r²SCAN-D4/SMD//B3LYP-D4 with no outer waters run on aqueous conversion of [In(C3H4N2)(OH)(H2O)4]²⁺ (octahedral, singlet, ligand bound by 1 ring N, protonated at ring N) to [In(C3H4N2)(OH)(H2O)5]²⁺ (pentagonal bipyramidal, singlet, ligand bound by 1 ring N, protonated at ring N), balanced by liquid water; ligand, in any protonation state: imidazole (remark: not checked against measurements) finished: ΔG°(25 °C) = 13.0 kJ mol⁻¹
r²SCAN run on PtTe (platinum telluride) in R-3m, No. 166 (remark: without dispersion, so weakly bound layers or chains may lie too far apart) finished: lattice parameter a (hexagonal setting) = 3.977 angstrom, hexagonal lattice constant c = 20.724 angstrom
transition-state theory on r²SCAN+rVV10 run on amorphous HfO2 with 6.7 OH per nm², reaction [C5H7O2]* + HfCp2Cl2 → Cl* + [C5H7O2]Hf(C5H5)2Cl* (HfCp2Cl2 = dichlorobis(cyclopentadienyl)hafnium) at a full inhibitor layer of acetylacetone (enol) (bound by Hacac + OH* → C5H7O2* + H2O; 3.3 per nm²), less one molecule per cell,, 1.19 nm² cell, gas at 10 Pa (remark: not checked against measurements; one patch of a glass that a learned potential made; the product can fall back, so it assumes a further step that takes 1 s; with estimated vibrations) finished: log10(net TOF / s⁻¹) at 150 °C, without competing reactions = -13.6, log10(net TOF / s⁻¹) at 250 °C, without competing reactions = -13.6, log10(net TOF / s⁻¹) at 350 °C, without competing reactions = -13.6
LDA run on magnesium-doped tetragonal Hf0.5Zr0.5O2 (space group P42/nmc) with Mg on 6.25% of its cation sites and compensating vacancies on 3.12% of its O sites, polar-phase (001) in-plane lattice, ε_∥ = 0%, this phase in its lowest-energy epitaxial orientation, single quasirandom Hf15Zr15Mg2O62 supercell (remark: not checked against measurements; the tetragonal cell is distorted, and is tetragonal only on average) finished: average high-frequency dielectric constant ε_∞ = 5.19
r²SCAN+rVV10//rev-vdW-DF2 run on NiSi (nickel silicide) in Pnma, No. 62, (100) surface plane, outer planes as cut: Si/Si/Ni/Ni at depths of 0.0/0.7/1.6/1.7 Å, axes: 5.2 × 3.4 × 5.6 Å (remark: not checked against measurements) finished: surface energy γ (at mid-range chemical potentials) = 2.66 J m⁻²
PBE0-D3(BJ) run on the gas-phase reaction CrCp2 + HF → CrCpF + CpH (remark: a ground state's spin is unsure) finished: imaginary frequency of the transition state (absolute value) = 1034 cm⁻¹, breaking F-H bond length in the transition state = 1.154 angstrom, breaking Cr-C bond length in the transition state = 2.834 angstrom, transition-state C-H bond length (bond being formed) = 1.397 angstrom, transition-state Cr-F bond length (bond being formed) = 1.996 angstrom
HSE06 ΔSCF on r²SCAN geometries run on amorphous phase of In-Ga-Zn-O with 1:3:2 cation stoichiometry, Zn atom (neighbours O at 2.02, 2.08, 2.19 and 2.40 Å; H at 1.58 Å; nearest metal Zn at 2.81 Å; 1.58 Å from the defect) at interstitial H (charge -1; as H on metal; nearest metals Zn at 1.6 Å, Ga at 2.2 Å, Zn at 2.7 Å, Ga at 2.9 Å and In at 3.0 Å) (remark: not checked against measurements; a learned potential made the glass; usually not the lowest form at this charge; without the cell's charged background, about 0.2 eV higher per unit of positive charge) finished: Zn 2p binding energy relative to the average for zinc in the defect-free film = -0.33 eV
r²SCAN + transition-state theory run on H2_i molecule in a-In-Ga-Zn-O at an In:Ga:Zn atomic ratio of 1:3:6, averaged over sites lining the voids (remark: a learned potential made the glass; not checked against measurements) finished: log10 hop frequency per second over the lowest barrier taking H2 to one H bonded to a metal plus a hydroxyl, charge 0, 100 °C = 5.6, log10 hop frequency per second over the lowest barrier taking H2 to one H bonded to a metal plus a hydroxyl, charge 0, 250 °C = 7.3, log10 hop frequency per second over the lowest barrier taking H2 to one H bonded to a metal plus a hydroxyl, charge 0, 400 °C = 8.2
PBE0-D3(BJ)//ωB97X-D3(BJ) run on gas-phase dissociative electron attachment e⁻ + SiF3(OtBu) → SiF2(OtBu)⁻ + F (remark: not checked against measurements) finished: thermodynamic threshold energy at 0 K = 4.95 eV
HSE06+D3(BJ)//r²SCAN+rVV10 run on one Cu adatom on Si(111):Cl (one Cl on each surface Si) (remark: the same calculation in r2SCAN+rVV10 missed its lab check on metal adatoms; the program warned about an electronic state) finished: adatom adsorption energy E_ads (gas-phase atom as zero, negative if bound) = -1.760 eV
HSE06 run on three-coordinated Si defect (2 × N, 1 × O neighbors) near the interface of Si(001) with Si2N2O, 3.5 Å into the amorphous Si2N2O from interface 1, total charge 0, reaction: Si-H + H2O → Si-OH + H2 (remark: one path at one site in one model; not checked against measurements) finished: forward activation energy = 1.71 eV, reverse reaction barrier = 1.79 eV, reaction energy = -0.08 eV
PBEsol on HSE06 geometries run on InGaZnO4 (indium gallium zinc oxide) in P2/m, No. 10, substitutional W impurity at the In site complexed with a Zn vacancy, Ga and Zn ordered in rows, charge +2, spin 1/2, on the In site with 6 O at a mean 2.19 Å, about C1 symmetry, nucleus: Ga with 5 O at 1.87 to 2.18 Å, 1.87 Å from the atom with the most spin (remark: not fully relaxed) finished: nuclear quadrupole coupling constant (NQCC) of gallium-69 = -9.56 MHz, Voronoi spin population of the atom = -0.008 electrons
ωB97M-V//ωB97X-D3(BJ) run on reaction C2F5CH2OH(g) + e⁻ → C2F5⁻(g) + CH2OH(g), parent molecule: 2,2,3,3,3-pentafluoro-1-propanol (remark: not checked against measurements) finished: thermodynamic threshold energy at 0 K = 2.01 eV
PBE0-D3(BJ)//ωB97X-D3(BJ) run on the gas-phase ion-pair formation e⁻ + WO(OH) → WO⁺ + OH⁻ + e⁻ (remark: not checked against measurements) finished: thermodynamic threshold energy at 0 K = 11.15 eV
r²SCAN+rVV10 run on bare RuAl(110), N atom (bonded to N, and to Ru of the surface) of intact adsorbed N2, coverage 1.00 per nm² finished: N–N bond length = 1.11 angstrom, adsorbate–surface N–Ru bond length = 1.97 angstrom, vertical distance above the highest heavy atom of the adsorbate-free surface = 2.1 angstrom
PBEsol ΔSCF on HSE06 geometries run on Al2O3 on the In-terminated InAs(001) surface, O atom (bonded to 3 Al at 1.78 to 1.82 Å; 1.4 Å into the amorphous Al2O3 from the interface) in a stack (remark: atoms' shifts narrowly missed their lab check; one small model of the interface) finished: O 1s binding energy shift relative to the average inside the amorphous Al2O3 = 0.09 eV, ΔE_B(O 1s, initial state) relative to the amorphous Al2O3 interior mean = 0.34 eV, total minus initial-state O 1s core-level shift (both relative to the mean line inside the amorphous Al2O3) = -0.25 eV